Computed values

According to LDA, Cd2GeSiO6 (R3) (remark: doubtful) has a reciprocal of the direction-averaged inverse hole effective mass of 2.163 mₑ.
At the GGA-PBE level, Sn3Ge2SiN8 (Pm, #6) (+1.5% [100] uniaxial strain, lateral dimensions fixed) (remark: doubtful) shows a reciprocal of the direction-averaged inverse hole effective mass of 1.726 mₑ.